a-In-Zn-O (cation ratio In:Zn = 1:2), O atom (bonded to 2 In and 2 Zn; 2.59 Å from the defect) at interstitial H (charge +1; as a hydroxyl; nearest metals Zn at 2.3 Å, In at 2.7 Å, Zn at 2.8 Å, In at 2.9 Å and Zn at 3.0 Å) by r2SCAN meta-GGA (remark: such values missed their lab check; a learned potential made the glass; includes a lasting rearrangement of the glass) -> C_Q (e²qQ/h) of ¹⁷O -1.40 MHz, quadrupolar asymmetry 0.50
amorphous oxide with a metal composition of In:Ga:Zn = 4:1:1, O atom (bonded to 3 In and 1 Zn; 3.87 Å from the defect) at interstitial H (charge -1; as H on metal; nearest metals In at 1.8 Å, In at 2.1 Å, Zn at 3.0 Å, In at 3.1 Å and In at 3.4 Å) by LAK on r²SCAN geometries (remark: such values missed their lab check; a learned potential made the glass; usually not the lowest form at this charge) -> C_Q (e²qQ/h) of ¹⁷O 2.42 MHz
amorphous oxide with a metal composition of In:Ga:Zn = 1:3:6, O atom (bonded to 2 Ga and 1 Zn; 2.81 Å from the defect) at an O vacancy (charge +2; the missing O was bonded to 2 Ga and 2 Zn; nearest metals Zn at 2.1 Å, Ga at 2.5 Å, Zn at 2.5 Å, Ga at 3.3 Å and Ga at 3.3 Å) by HSE06 on r²SCAN geometries (remark: such values missed their lab check; a learned potential made the glass; includes a lasting rearrangement of the glass) -> C_Q (e²qQ/h) of ¹⁷O 4.89 MHz
a-In-Zn-O (cation ratio In:Zn = 1:3), O atom (bonded to 2 In and 2 Zn; 3.38 Å from the defect) at an O vacancy (charge +2; the missing O was bonded to 3 In and 1 Zn; nearest metals In at 2.0 Å, Zn at 2.3 Å, In at 2.4 Å, In at 2.7 Å and In at 3.5 Å) by LAK on r²SCAN geometries (remark: such values missed their lab check; a learned potential made the glass; includes a lasting rearrangement of the glass) -> C_Q (e²qQ/h) of ¹⁷O 3.07 MHz
amorphous In-Ga-Zn oxide (In:Ga:Zn = 1:3:2), O atom (bonded to 1 In, 1 Ga and 1 Zn; to 2 In and 1 Ga without the defect; 3.60 Å from the defect) at an O vacancy (charge 0; the missing O was bonded to 2 In, 1 Ga and 1 Zn; nearest metals In at 1.8 Å, Zn at 1.9 Å, In at 2.3 Å, Zn at 3.2 Å and Ga at 3.2 Å) by LAK on r²SCAN geometries (remark: such values missed their lab check; a learned potential made the glass; includes a lasting rearrangement of the glass) -> C_Q (e²qQ/h) of ¹⁷O 3.40 MHz
amorphous oxide with a metal composition of In:Ga:Zn = 1:1:4, O atom (bonded to 2 In and 2 Zn at 2.04 to 2.22 Å), melt-quench model no. 5, without defects by r²SCAN with semicore states (remark: such values missed their lab check; a learned potential made the glass) -> C_Q (e²qQ/h) of ¹⁷O -2.73 MHz
a-Ga-Zn-O (cation ratio Ga:Zn = 1:1), O atom (bonded to 1 Ga and 2 Zn; 3.24 Å from the defect) at an O vacancy (charge +2; the missing O was bonded to 2 Ga and 1 Zn; nearest metals Ga at 2.0 Å, Ga at 2.1 Å, Zn at 2.1 Å, Ga at 2.2 Å and Ga at 3.2 Å) by LAK on r²SCAN geometries (remark: such values missed their lab check; a learned potential made the glass; includes a lasting rearrangement of the glass) -> C_Q (e²qQ/h) of ¹⁷O 5.42 MHz
amorphous-phase Ga2O3, O atom (bonded to 3 Ga; 3.50 Å from the defect) at an O vacancy (charge +2; the missing O was bonded to 3 Ga; nearest metals Ga at 1.8 Å, Ga at 2.5 Å, Ga at 2.5 Å, Ga at 2.5 Å and Ga at 3.1 Å) by r2SCAN meta-GGA (remark: such values missed their lab check; a learned potential made the glass; includes a lasting rearrangement of the glass) -> C_Q (e²qQ/h) of ¹⁷O 4.12 MHz, quadrupolar asymmetry 0.51
amorphous Ga-Zn oxide (Ga:Zn = 1:2), O atom (bonded to 2 Ga and 1 Zn; 3.05 Å from the defect) at interstitial H (charge +1; as a hydroxyl; nearest metals Zn at 2.3 Å, Zn at 2.5 Å, Ga at 2.6 Å, Zn at 2.8 Å and Ga at 2.9 Å) by r2SCAN meta-GGA (remark: such values missed their lab check; a learned potential made the glass; includes a lasting rearrangement of the glass) -> C_Q (e²qQ/h) of ¹⁷O 5.04 MHz, quadrupolar asymmetry 0.58
a-In-Ga-O (cation ratio In:Ga = 1:5), O atom (bonded to 2 In and 1 Ga at 1.82 to 2.20 Å), melt-quench model no. 7, without defects by LAK on r²SCAN geometries (remark: such values missed their lab check; a learned potential made the glass) -> C_Q (e²qQ/h) of ¹⁷O -3.22 MHz
a-In-Zn-O (cation ratio In:Zn = 5:1), O atom (bonded to 3 In at 2.02 to 2.04 Å), melt-quench model no. 7, without defects by r²SCAN with semicore states (remark: such values missed their lab check; a learned potential made the glass) -> C_Q (e²qQ/h) of ¹⁷O 5.73 MHz
amorphous oxide with a metal composition of In:Ga:Zn = 1:1:2, O atom (bonded to 1 In, 1 Ga and 2 Zn; 3.88 Å from the defect) at an O vacancy holding one H (charge +1; as H on metal; the missing O was bonded to 2 Ga and 1 Zn; nearest metals Ga at 1.8 Å, Zn at 2.2 Å, Ga at 2.9 Å, Zn at 3.1 Å and Zn at 3.2 Å) by r2SCAN meta-GGA (remark: such values missed their lab check; a learned potential made the glass; includes a lasting rearrangement of the glass) -> C_Q (e²qQ/h) of ¹⁷O 5.10 MHz, quadrupolar asymmetry 0.35